Computed values

Task: estimate the HSE06 result for a complex of a zirconium dopant on a hafnium site and an interstitial hydrogen atom (Zr_Hf–H_i) in m-HfO2 (charge 0, spin 1/2, about C1 symmetry, nucleus: O with 3 Hf at 2.13 to 2.21 Å and 1 Zr at 2.21 Å, 2.21 Å from the atom with the most spin) (remark: this charge is never the stable one).
Answer: smallest-magnitude principal value of the ¹⁷O hyperfine tensor 1.86 MHz, ¹⁷O HFC principal value A_ii (second largest in magnitude) 2.17 MHz, largest-magnitude principal value of the ¹⁷O hyperfine tensor -6.88 MHz and core-polarization contribution to the ¹⁷O isotropic hyperfine coupling constant 1.19 MHz